DFT results

compound	space group	functional	result
stannite Cu<sub>2</sub>CdGeS<sub>4</sub>	-	HSE06 + SOC	relaxation-time-normalized electrical conductivity of the undoped crystal parallel to the a axis at 900 K 0.00032 ×10¹⁸ per Ω m s; intrinsic c-axis conductivity per unit relaxation time (σ<sub>c</sub>/τ) at T = 900 K 0.00033 ×10¹⁸ per Ω m s
BeZnSi2As4	I-4	HSE06 + SOC	intrinsic electrical conductivity divided by the relaxation time at 900 K 0.00037 ×10¹⁸ per Ω m s